Simulation summary

Formula	Space group	Method	Result
PbSiGe2	P-4m2	PET-OMat-S (machine-learned potential)	elastic constant C44 33.23 GPa; Poisson's ratio (Hill average) 0.282; longitudinal speed of sound in a polycrystal 3.741 km/s; transverse speed of sound in a polycrystal 2.062 km/s; elastic Debye temperature 227.6 K
La3YO6	R-3	GGA-PBE	density 5.658 g/cm³; mean distance to the nearest neighbour 2.320 Å; lattice constant a 10.16 Å; lattice constant c 11.84 Å; mean distance from the Y site to its 6 nearest neighbours 2.295 Å
cubic Ba2AlTaO6	Fm-3m	GGA-PBE	shear modulus (Hill average) 93.28 GPa; Young's modulus (Hill average) 234.4 GPa; Poisson's ratio (Hill average) 0.256; longitudinal speed of sound in a polycrystal 6.194 km/s; transverse speed of sound in a polycrystal 3.546 km/s
cubic LiSrTiH6	F-43m	AM05	net magnetic moment 0.11 μB per atom